1. amorphous In-Ga-O with In:Ga = 1:2, Ga atom (with a share of the trapped electrons; neighbours O at 1.84, 1.92 and 1.99 Å; nearest metal In at 2.58 Å; 4.33 Å from the defect) at interstitial H (charge -1; as a hydroxyl; nearest metals Ga at 2.4 Å, In at 2.7 Å, Ga at 2.8 Å, Ga at 3.1 Å and Ga at 3.2 Å): r²SCAN ΔSCF (remark: not checked against measurements; a learned potential made the glass; metals trap two of the electrons, and in HSE06 such forms are almost never as stable as charge +1; includes a lasting rearrangement of the glass; without the cell's charged background, about 0.2 eV higher per unit of positive charge) Ga 2p BE shift vs. mean Ga BE of the defect-free film -0.83 eV
2. amorphous In-Ga-Zn oxide (In:Ga:Zn = 4:1:1), Ga atom (with a share of the trapped electrons; neighbours O at 1.86, 1.91 and 1.92 Å; nearest metal Zn at 2.41 Å; 1.97 Å from the defect) at an O vacancy (charge 0; the missing O was bonded to 2 In, 1 Ga and 1 Zn; nearest metals Zn at 1.7 Å, Ga at 2.0 Å, In at 2.4 Å, In at 2.6 Å and Ga at 3.2 Å): HSE06 ΔSCF on r²SCAN geometries (remark: not checked against measurements; a learned potential made the glass) Ga 2p BE shift vs. mean Ga BE of the defect-free film -0.94 eV
3. amorphous Ga-Zn oxide (Ga:Zn = 1:1), nearest metal to an H on metal at an O vacancy holding one H (charge -1; with two electrons trapped on metals): r²SCAN ΔSCF (remark: not checked against measurements; a learned potential made the glass; without the cell's charged background, about 0.2 eV higher per unit of positive charge; some sites may ionize in a larger cell; some sites include a lasting rearrangement of the glass) Ga 2p core-level shift (CLS) averaged over 11 Ga sites and referenced to the mean Ga binding energy in the defect-free film -0.09 eV, Ga 2p BE shift vs. the defect-free film's Ga mean (lowest of 11 Ga sites) -0.59 eV, Ga 2p core-level shift (CLS) from the mean Ga 2p BE of the defect-free film, maximum across the 11 sites that are Ga 0.54 eV
4. CuAu-type As₂GaIn, substitutional osmium impurity at the gallium site (Os_Ga), In and Ga in alternate (001) planes (the real alloy is mostly random), charge +1, atom: Ga with 4 As at 2.47 to 2.54 Å, 4.1 Å from the defect: HSE06 ΔSCF on r²SCAN geometries (remark: such values missed their lab check, which had only other elements; one k-point can split like atoms by about 0.3 eV) ΔEB(Ga 2p) relative to the perfect crystal 0.15 eV
5. AsGa, arsenic–boron defect pair (As_Ga–B_Ga), charge +2, atom: Ga with 4 As at 2.43 to 2.50 Å, 3.9 Å from the defect: HSE06 ΔSCF on r²SCAN geometries (remark: such values missed their lab check, which had only other elements; one k-point can split like atoms by about 0.3 eV) ΔEB(Ga 2p) relative to the perfect crystal 0.53 eV
6. amorphous In-Ga-Zn-O (In:Ga:Zn = 1:4:1), Ga atom (neighbours O at 1.83, 1.85 and 1.86 Å; H at 1.57 Å; nearest metal Zn at 3.01 Å; 1.57 Å from the defect) at an O vacancy with one H 3.1 Å away (charge -1; as H on metal; the missing O was bonded to 3 Ga; the metals nearest to the vacant site are Ga at 1.6 Å, Ga at 2.3 Å, Ga at 2.6 Å, Ga at 3.0 Å and Zn at 3.2 Å): LAK ΔSCF on r²SCAN geometries (remark: not checked against measurements; a learned potential made the glass; it may ionize in a larger cell; metals trap two of the electrons, and in HSE06 such forms are almost never as stable as charge +1; includes a lasting rearrangement of the glass; without the cell's charged background, about 0.2 eV higher per unit of positive charge) Ga 2p BE shift vs. mean Ga BE of the defect-free film -0.36 eV
7. β-Ga2O3 (space group C2/m), C on O's site next to Zr on Ga's site, charge -1, on the Ga site with 6 O at 1.94 to 2.08 Å and the O site with 4 Ga at 1.87 to 2.08 Å, atom: Ga with 1 C at 1.93 Å and 5 O at 1.93 to 2.46 Å, 1.9 Å from the defect: PBEsol ΔSCF on r²SCAN geometries (remark: such values missed their lab check, which had only other elements) Ga 2p XPS chemical shift vs. the equivalent site in the defect-free crystal -0.99 eV, Ga 2p XPS chemical shift vs. the mean of all gallium sites in the defect-free crystal -1.05 eV
8. amorphous In-Ga-Zn-O (In:Ga:Zn = 1:3:6), Ga atom (with a share of the trapped electrons; neighbours O at 1.86, 1.87 and 1.87 Å; nearest metal Zn at 2.61 Å; 1.63 Å from the defect) at an O vacancy (charge 0; the missing O was bonded to 1 Ga and 3 Zn; nearest metals Ga at 1.6 Å, Zn at 1.7 Å, Zn at 1.8 Å, Zn at 2.7 Å and Zn at 3.0 Å): r²SCAN ΔSCF (remark: not checked against measurements; a learned potential made the glass) Ga 2p BE shift vs. mean Ga BE of the defect-free film -0.63 eV